First-principles data

[r²SCAN, on the structure from HSE06, of the electrons alone, at long wavelengths] rhombohedral LuNaO6Ti2 in R3: refractive index in r2SCAN = 2.120, birefringence in r2SCAN = 0.195